{"compound": "ZnHgS2", "space_group": "P-4m2", "method": "PET-OMat-S (machine-learned potential)", "ΔH_mix relative to ZnS (F-43m) and HgS (F-43m) [meV atom⁻¹]": 18.79}
{"compound": "ordered Mo0.5W0.5O3", "space_group": "Pma2", "method": "r²SCAN", "remark": "doubtful: the cell and its end members may not have kept one structure", "ΔH_mix relative to WO3 (Pbcm) and MoO3 (Pbcm) [meV atom⁻¹]": 4.079}
{"compound": "ordered In0.6Ga0.2Al0.2Sb", "space_group": "R3m", "method": "AM05", "remark": "doubtful: it includes the strain energy of another functional's geometry", "formation energy per atom [eV/atom]": -0.08}
{"compound": "GeHfPd", "space_group": "P-6m2", "method": "GGA-PBEsol", "elastic constant C13 [GPa]": 109.8, "elastic constant C33 [GPa]": 214.8, "elastic constant C44 [GPa]": 71.49, "ħω_p (directional average) [eV]": 4.564, "ω_p (basal plane) [eV]": 3.526, "c-axis Drude plasma frequency [eV]": 6.133}
{"compound": "chalcopyrite CuGaS2", "experimental value": "band gap 2.43 eV", "method": "optB88-vdW", "calculated smallest valence-to-conduction band gap at the same k-point [eV]": 0.423}
{"compound": "MoSi", "space_group": "P4/nmm", "method": "GGA-PBEsol", "in-plane ρ_0 × λ (⊥ c) [10⁻¹⁶ Ω m²]": 16.69, "ρ × λ parallel to the c axis [10⁻¹⁶ Ω m²]": 21.24}
{"compound": "Ca2HfZrSbP3", "space_group": "Pm", "system": "-1% biaxial strain in the (001) plane", "method": "HSE06", "V/N [Å³/atom]": 22.4}
{"compound": "Hf3TiCN3", "space_group": "Pmmm", "method": "MACE-MPA-0 (machine-learned potential)", "B_0 [GPa]": 284}